crystal	space group	system	theory	result
tetragonal HgAl₂SnAs₄	#82	temperature: 300, grain: 50	Boltzmann equation in PET-MAD, on a structure that the potential relaxed and DFT didn't	orientationally averaged lattice thermal conductivity κ_lat with grain-boundary scattering (d = 50 nm, T = 300 K, ML potential, BTE) 2.13 W/m-K
tetragonal LiAgHg₂CdTe₄	#111	(112) surface	r²SCAN+rVV10	surface energy σ 0.4 J/m^2
rhombohedral Ca₃Cd(O₂)₄	#148	-	r²SCAN	cell volume per atom 13 A^3/atom
monoclinic LiAlW₂Si₃N₈	#6	temperature: 300	Boltzmann equation in r²SCAN	mean phonon Γ/ω at 300 K (r2SCAN BTE) 0.36 %; ratio of coherence conductivity κ_c to total lattice thermal conductivity κ_L at 300 K (BTE with the r2SCAN functional) 0.19 %